As1 Ca1 Sn2 (space group P4/mmm, No. 123); LAK; density of states within about 0.2 eV of the Fermi level: 0.444 states/eV per atom
O9 Sc4 Sr3 (space group R-3m, No. 166); TM; hole mass (harmonic mean over directions): 1.285 m_e
KZnSH (space group R-3m); MS0; energy of formation: -0.74 eV per atom
Hf2 Sb1 W1 (space group P4/mmm, No. 123); MS1; computed band gap: 0.00 eV
Cu1 Ge1 P1 S1 (space group R3m, No. 160); DFT (PBEsol); elastic constant C33: 178.1 GPa; elastic constant C44: 39.91 GPa; Poisson's ratio (Hill average): 0.299; longitudinal speed of sound in a polycrystal: 5.647 km/s; transverse speed of sound in a polycrystal: 3.022 km/s; elastic Debye temperature: 380.4 K
F8 Ge2 Ti1 (space group C2/m, No. 12); vdW-DF3-opt1 (remark: doubtful: it includes the strain energy of another functional's geometry); energy of formation: -2.82 eV per atom
Si2 Ta1 Ti2 (space group P4/mbm, No. 127); hybrid DFT (HSE06); computed band gap: 0.00 eV
ordered In0.75Al0.25Sb (space group Amm2, No. 38); hybrid DFT (HSE06); computed band gap: 0.68 eV
La4Zn3Ga (space group R-3m); vdW-DF3-opt2; energy of formation: -0.40 eV per atom
O4 Si1 Ti1 (space group I-4, No. 82); hybrid DFT (HSE06); computed smallest direct gap: 6.187 eV
N2 Ti3 (space group R-3c, No. 167), lattice fixed to that of Zr3N2; hybrid DFT (HSE06); density of states within about 0.2 eV of the Fermi level: 0.403 states/eV per atom
HfThF8 (space group I-4m2); r2SCAN+D3(BJ)+SOC (remark: doubtful: it includes the strain energy of another functional's geometry); energy of formation: -4.20 eV per atom